Formula; Case; Method; Remark; ⁶⁹Ga quadrupole coupling constant [MHz]; η; Spin-up minus spin-down electron count in the atom's Voronoi cell [electrons]; Atomic d spin population ρd (PAW sphere) [electrons]
α-GaN; Ga-site Pt (PtGa), charge +1, spin 1, about Cs symmetry, nucleus: Ga with 4 N at 1.93 to 1.96 Å, 3.18 Å from the atom with the most spin, mean of 2 alike; HSE06; the ground state is unsure; 9.99; 0.49; 0.009; 0.006